Calculated properties

According to DFT-HSE06, Hf2IrPdSi2 (space group P21/c) has a calculated band gap of 0.00 eV. According to DFT-r2SCAN, In6GaBi (space group P4/mmm) (-3% biaxial strain in the (100) plane) has a volume of 26.5 Å³ per atom. According to OFR2, Ti3Au (space group P4/mmm) has an energy of formation of -0.25 eV per atom. According to PET-OMat-S (machine-learned potential), Mn5Zn (space group Cmmm) has a shear modulus (Hill average) of 51.58 GPa, a Young's modulus (Hill average) of 122.9 GPa, a Poisson's ratio (Hill average) of 0.191, a longitudinal speed of sound in a polycrystal of 4.126 km/s, a transverse speed of sound in a polycrystal of 2.549 km/s and an elastic Debye temperature of 367.1 K.